DFT results

crystal, case, functional, remark, 0/-1 trap level above the valence band edge of 4H-SiC [eV]
interstitial H near the interface of nitrided SiO2 on 4H-SiC(11-20), "1.5 Å into the 4H-SiC from interface 2, bonded to 1 N at charge +1, bonded to 2 Si at charge -1", DFT-r2SCAN, one site in one model; a metastable level in HSE06; its depth differs with its charge; the same calculation in HSE06 missed its lab check, 1.81